Computed values

Crystal; Space group; Method; Remark; Mixing enthalpy with respect to Cm BiSb3STe5 and Cm BiSb3SSe5 [meV/atom]
BiSb3STeSe4; Cm; PBE+D3(BJ); doubtful: the cell and its end members may not have kept one structure; -2.307